Simulation summary

| compound | space group | theory | remark | formation energy [eV/atom] |
|---|---|---|---|---|
| Pb7SnTe8 | Fm-3m | DFT (PBEsol) | - | -0.4 |
| C16H11IO | P1, No. 1 | PBEsol+D3(BJ) | doubtful: it includes the strain energy of another functional's geometry | 0.0 |
| Zn2AgZr | Fm-3m, No. 225 | RPA@r2SCAN | - | -0.2 |
| BaKP | F-43m, No. 216 | PET-MAD-S 1.6+D3(BJ) (machine-learned potential) | - | -0.9 |
| Cu2Y2Sr3O5Se2 | I4/mmm, No. 139 | SevenNet-l3i5 (machine-learned potential) | - | -2.3 |
| WB2 | R-3m, No. 166 | HSE06 hybrid DFT | doubtful: it includes the strain energy of another functional's geometry | -0.3 |
| Ag5Ba | P6/mmm, No. 191 | r2SCAN meta-GGA | - | -0.2 |
| Ga3Se2S | P3m1, No. 156 | DFT-LDA | - | -0.6 |
| Ni6MgAs4 | P-6m2, No. 187 | DFT-LDA | doubtful: it includes the strain energy of another functional's geometry | -0.3 |
| Cu3V | P63/mmc, No. 194 | OFR2 | not the ground state | 0.2 |
| SnCs2BrCl3I2 | Amm2, No. 38 | DFT (PBEsol) | - | -1.4 |
| GaNi2W | P4/mmm, No. 123 | MS0 | - | -0.2 |